* monoclinic Na2CO3, biaxially strained by +3% in the (001) plane: r²SCAN longest O bond length in the first coordination shell 1.292 Å, lattice strain Δd/d0 of the (001) planes -2.513 %